{"formula": "hexagonal ScIr₂", "sg": "P6₃/mmc", "xc": "r2SCAN", "absorption of a small sphere in water (400 to 700 nm) [μm²/μm³]": 9.9, "absorption of a small sphere in water (700 to 1350 nm) [μm²/μm³]": 3.1}
{"formula": "hexagonal TiRhPd", "sg": "P6₃/mmc", "xc": "r2SCAN", "absorption of a small sphere in water (400 to 700 nm) [μm²/μm³]": 7.9, "absorption of a small sphere in water (700 to 1350 nm) [μm²/μm³]": 3.1}
{"formula": "4H-Cu", "sg": "P6₃/mmc", "xc": "r2SCAN", "absorption of a small sphere in water (400 to 700 nm) [μm²/μm³]": 23, "absorption of a small sphere in water (700 to 1350 nm) [μm²/μm³]": 2.9}
{"formula": "orthorhombic YFe₄B₂", "sg": "Cmmm", "xc": "r2SCAN", "absorption of a small sphere in water (400 to 700 nm) [μm²/μm³]": 16, "absorption of a small sphere in water (700 to 1350 nm) [μm²/μm³]": 4.5}
{"formula": "ZrTi2TaN4", "sg": "P2/m", "xc": "r2SCAN", "absorption of a small sphere in water (400 to 700 nm) [μm²/μm³]": 51, "absorption of a small sphere in water (700 to 1350 nm) [μm²/μm³]": 1.1}
{"formula": "cubic Co₂FeGa", "sg": "Fm-3m", "xc": "r2SCAN", "absorption of a small sphere in water (400 to 700 nm) [μm²/μm³]": 13, "absorption of a small sphere in water (700 to 1350 nm) [μm²/μm³]": 6.1}
{"formula": "rhombohedral Mg₃Ag₂Zn₇", "sg": "R-3m", "xc": "r2SCAN", "absorption of a small sphere in water (400 to 700 nm) [μm²/μm³]": 8.9, "absorption of a small sphere in water (700 to 1350 nm) [μm²/μm³]": 2.2}
{"formula": "orthorhombic LaAu₇Zn₅", "sg": "Imm2", "xc": "r2SCAN", "absorption of a small sphere in water (400 to 700 nm) [μm²/μm³]": 19, "absorption of a small sphere in water (700 to 1350 nm) [μm²/μm³]": 3.1}
{"formula": "tetragonal Hf₄Ru₃Ir", "sg": "I4/mmm", "xc": "r2SCAN", "absorption of a small sphere in water (400 to 700 nm) [μm²/μm³]": 12, "absorption of a small sphere in water (700 to 1350 nm) [μm²/μm³]": 6.5}
{"formula": "orthorhombic ScPdZn₂", "sg": "Cmcm", "xc": "r2SCAN", "absorption of a small sphere in water (400 to 700 nm) [μm²/μm³]": 21, "absorption of a small sphere in water (700 to 1350 nm) [μm²/μm³]": 4.8}
{"formula": "Y3Mg3AuZn2", "sg": "P-62m", "xc": "r2SCAN", "absorption of a small sphere in water (400 to 700 nm) [μm²/μm³]": 24, "absorption of a small sphere in water (700 to 1350 nm) [μm²/μm³]": 5.4}
{"formula": "TiTaNiAu", "sg": "P4mm", "xc": "r2SCAN", "absorption of a small sphere in water (400 to 700 nm) [μm²/μm³]": 9.9, "absorption of a small sphere in water (700 to 1350 nm) [μm²/μm³]": 4.0}